Calculated properties

Calculations on a defect pair of F replacing O and Ge replacing Y in bixbyite Y2O3 (charge -2, on the Y site with 6 O at 2.25 to 2.33 Å, atom: Y with 5 O at 2.19 to 2.38 Å and 1 F at 2.20 Å, 2.2 Å from the defect) with r2SCAN meta-GGA yield a Bader charge of Y (ground state) of 2.22 e and a change in the Bader charge of Y (from the perfect crystal) of 0.01 e.